[transition-state theory on r²SCAN+rVV10 (no better than guessing on published processes)] clean Mo(110) vs. amorphous SiO₂ with 4.1 OH/nm², initial uptake of trimethylgallium after the inhibitor aniline (100 Pa; a full layer wherever it stays), precursor at 10 Pa (remark: this method missed its lab check on sticking probabilities; first steps on ideal surfaces, not a film's selectivity; one patch of a glass that a learned potential made; the slab has a lower form; this approach missed its lab check on selectivity): log10 of the uptake rate on Mo(110) over that on SiO2 (150 °C) = -14.2, log10 of the uptake rate on Mo(110) over that on SiO2 (250 °C) = -11.7, log10 of the uptake rate on Mo(110) over that on SiO2 (350 °C) = -9.8